Simulation summary

transition-state theory on rev-vdW-DF2//r²SCAN+rVV10 (no better than guessing on published processes) gives the initial uptake of (cyclopentadienyl)tris(dimethylamido)hafnium after the inhibitor 1,3-dimethylimidazol-2-ylidene (100 Pa; a full layer wherever it stays) on bare ruthenium(0001) versus amorphous HfO$_{2}$, OH coverage 6.7 nm⁻² (precursor gas at 10 Pa) (remark: this method missed its lab check on sticking probabilities; first steps on ideal surfaces, not a film's selectivity; one patch of a glass that a learned potential made; this approach missed its lab check on selectivity; uptake on Ru(0001) may be too low) a base-10 logarithm of the uptake rate on Ru(0001) relative to HfO$_{2}$ at 250 °C of -41.9 and a base-10 logarithm of the uptake rate on Ru(0001) relative to HfO$_{2}$ at 350 °C of -36.6.